According to r2SCAN, NbW₂Ge₂Si₄ (Fmm2) has an electronic density of states near the Fermi level (within about 0.2 eV) of 0.270 states/eV per atom, a polycrystalline shear modulus in the Voigt-Reuss-Hill approximation of 164.0 GPa, an isotropic Young's modulus in the Voigt–Reuss–Hill (VRH) scheme of 386.6 GPa, a Poisson's ratio (Hill) of 0.179, a polycrystalline longitudinal sound velocity of 6.735 km s⁻¹ and a transverse wave speed c_T in a polycrystalline solid of 4.212 km s⁻¹.
At the SevenNet-0 (machine-learned potential) level, YNi₃B₂ (P6/mmm) (at the lattice parameters of YRh₃B₂) shows an elastic modulus C44 of 54.66 GPa, a Poisson's ratio (Hill) of 0.282, a polycrystalline longitudinal sound velocity of 5.223 km s⁻¹, a transverse wave speed c_T in a polycrystalline solid of 2.879 km s⁻¹ and an elastic Debye temperature θ_D of 402.1 K.
According to HSE06+BSE, NaLa2TaO6 (P21/c) (remark: doubtful) has a binding energy E_b of the lowest-energy direct exciton of 0.977 eV, a lowest bright exciton energy of 5.068 eV and a 589 nm refractive index with excitonic contributions included of 2.125.
According to PBEsol, BaAuO₂ (Cmmm) has an elastic Debye temperature θ_D of 223.8 K.
At the r2SCAN level, Ta₃W₃Mo₂ (Immm) (+1.2% uniaxial strain parallel to [001]) shows a volume per atom of 16.6 Å3/atom.
According to HSE06, RuIn₃ (P4₂/mnm) (+0.5% uniaxial strain parallel to [100]) has a calculated E_g of 0.56 eV.
At the LDA level, WNi₂Si₂ (I4/mmm) (remark: doubtful: it includes the strain energy of another functional's geometry) shows a heat of formation of -0.29 eV per atom.
At the RPA@r2SCAN level, Pd2GeO6 (C2/m) shows a heat of formation of -0.81 eV per atom.
According to PET-OMAD-S (machine-learned potential), Mg₃Pb₄S₃Se₄ (R3m) (+3.38% [112̄0]/[0001] shear strain) has a strain-induced change in total energy of 3.589 meV per atom and a shear stress τ of 1.443 GPa.
At the PBE0 level, TiPt₂S₅Se (Cm) (+1.5% uniaxial strain parallel to [100]) shows a calculated lowest direct bandgap of 2.137 eV.
At the GW (G0W0@HSE06) level, CaSrTi₂O₆ (I4̄2m) (pressurized to 4 GPa) shows a calculated E_g of 4.18 eV.
According to HSE06, NaBiPb₂O₆ (C2/m) has a calculated lowest direct bandgap of 1.805 eV and a harmonic average of the effective mass of holes over crystal directions of 1.801 mₑ.
At the EAM (force field) level, MgAu₂Al (Fm3̄m) shows an elastic modulus C11 of 104.4 GPa, an elastic modulus C12 of 112.8 GPa and an elastic modulus C44 of 42.40 GPa.
At the HSE06 level, Ti₃Te (Pm3̄n) (+2% uniaxial strain parallel to [001]) shows a calculated E_g of 0.00 eV.
At the MS-PBEl level, Lu₂Ni₃MnGe₄ (P4̄m2) shows an electronic density of states near the Fermi level (within about 0.2 eV) of 0.498 states/eV per atom, a spin polarization near the Fermi level of 17.79 % and a maximum local spin moment of 3.056 μ_B.
At the r2SCAN level, O'3-sodium nickelate (under biaxial strain of -1.5% in the (001) plane) shows a net magnetization of 0.25 μ_B/atom.
At the PBEsol level, ErCuGe (P6₃/mmc) shows a calculated E_g of 0.00 eV.
At the r2SCAN+SOC level, KAgBa₂Sb₂ (P6̄m2) shows a calculated E_g of 0.00 eV.
According to HSE06@PBE, PbMgS₂ (P3m1) has a calculated E_g of 1.83 eV.
At the MACE-MPA-0 (machine-learned potential) level, PtPdNiGa (Pmmm) shows a heat of formation of -0.43 eV per atom.
At the HSE06 level, MgLi2SiS4 (Ama2) shows a calculated E_g of 0.88 eV.
According to PET-OMat-S (machine-learned potential), Sc5S6 (C2/m) has a heat of formation of -1.96 eV per atom.
At the rVV10 level, C₄H₃BrN₂ (P2₁/c) shows a lowest q = 0 optical phonon frequency ν_opt (minus sign if imaginary) of 24.18 1/cm.
According to PBEsol, Zr2MnS4 (Fd-3m) (spins ferromagnetic) has an a-axis length of 10.40 Å, a crystal density of 4.321 g/cm3 and a mean NN distance of 2.373 Å.